First-principles data

## Ni2YGe, slab cut parallel to the (10-10) plane, about 10 Å thick (on the ordered crystal's own axes), with Pt for the outermost Ni
DFT-PBEsol results
work function: 3.8 eV